DFT results

r2SCAN meta-GGA predicts that cubic CaMgPt4 (space group F-43m) has a Pt–Pt nearest-neighbor distance of 2.66 Å, a minimum calcium–platinum bond distance d_min of 3.13 Å and a minimum magnesium–platinum bond distance d_min of 3.13 Å.